compound  functional  remark  ZPE-uncorrected reaction energy (electronic energies only) [eV]  reaction free energy at 200 °C with each gas at 1 bar [eV]  reaction free energy at 300 °C with each gas at 1 bar [eV]  reaction free energy at 400 °C with each gas at 1 bar [eV]
the reaction 1/2 [NiCl2]2(g) → Ni(s) + Cl2(g)  rev-vdW-DF2  this method missed its lab check, putting depositions too far uphill  0.83  0.70  0.68  0.66